First-principles data

According to PBEsol, hexagonal GaN has a shear modulus (Hill average) of 108.2 GPa, a Young's modulus (Hill average) of 272.5 GPa, an elastic constant C11 of 346.0 GPa, an elastic constant C12 of 127.3 GPa and an elastic constant C13 of 91.62 GPa. As measured, GaN (P63mc) has a shear modulus of 120 GPa (isotropic average), a Young's modulus of 294 GPa, a C11 of 390 GPa (298 K), a C12 of 145 GPa (wurtzite) and a C13 of 106 GPa (wurtzite, single crystal, bulk). According to MACE-MPA-0 (machine-learned potential), Co5Ag6Cu (space group No. 156) has a shear modulus (Hill average) of 40.33 GPa, a Young's modulus (Hill average) of 108.3 GPa, an elastic constant C11 of 195.2 GPa, an elastic constant C12 of 107.7 GPa, an elastic constant C13 of 62.31 GPa and an elastic constant C33 of 183.2 GPa. At the LDA level, InGaPAs (space group No. 25) shows a shear modulus (Hill average) of 38.56 GPa and a Young's modulus (Hill average) of 98.07 GPa. According to MACE-MPA-0 (machine-learned potential), VHI (space group No. 194) has a shear modulus (Hill average) of 5.58 GPa, a Young's modulus (Hill average) of 15.76 GPa, an elastic constant C11 of 49.03 GPa, an elastic constant C12 of 41.29 GPa, an elastic constant C13 of 8.53 GPa and an elastic constant C33 of 60.48 GPa.